Within DFT-HSE06, the (20-1) surface of Cu2CdSnSeS3 in Cm (ending in Cu2SeS over CdSnS2, from the bulk band edges) is found to have an electron affinity of 5.2 eV.
The (11-1) facet of monoclinic lanthanum scandium borate in C2/c (O-terminated, with 2 O beneath, from the bulk band edges) was studied in DFT-HSE06, where its electron affinity equals 1.2 eV.
The (010) facet of Ba2NbN3 in C2/c (terminated by 2 Ba, with 2 N, 2 Ba and 2 N beneath, from the bulk band edges) was studied in DFT-HSE06, where its electron affinity equals -0.3 eV.
Within DFT-HSE06, the (210) facet of ordered Sr0.5Ca0.5TiO3 in Pmc21 (O-terminated, with O, O and SrCaTi2 beneath, from the bulk band edges) is found to have an electron affinity of 3.7 eV.
The (001) facet of Ba2MnTaO6 in I4/mmm (MnTaO4-terminated, with O beneath, from the bulk band edges) was studied in r2SCAN+U, where its electron affinity equals 4.6 eV.
The (111) facet of C10H13O11Pr in P-1 (H-terminated, with H2O beneath, from the bulk band edges) was studied in r2SCAN+rVV10 (remark: 4f levels left out), where its electron affinity equals 3.2 eV.
Within r2SCAN+rVV10, the (210) facet of ordered In0.75Ga0.25Sb in P-43m (Sb-terminated, with InGa beneath, from the bulk band edges) is found to have an electron affinity of 4.5 eV.
The (010) facet of SrZnNi(PO4)2 in P-1 (Zn-terminated, with O, O, O, P and O beneath, from the bulk band edges) was studied in r2SCAN+U, where its electron affinity equals 3.0 eV.
The (103) facet of InSbSe3 in Pnma (terminated by a half layer of Se, with Se, In, Sb, Se, Sb, InSe, a half layer of Se and Se beneath, from the bulk band edges) was studied in r2SCAN+rVV10, where its electron affinity equals 4.7 eV.
Within DFT-HSE06, the (011) facet of AgInSeS in I212121 (S-terminated, with In beneath, from the bulk band edges) is found to have an electron affinity of 5.0 eV.
Within r2SCAN+U, the (001) facet of AgMgNiF6 in C2/c (Ag-terminated, with 3 F beneath, from the bulk band edges) is found to have an electron affinity of 5.9 eV.
Within DFT-HSE06, the (001) surface of RbTiBr3 in P-1 (ending in RbBr over 2 Br, from the bulk band edges) is found to have an electron affinity of 1.6 eV.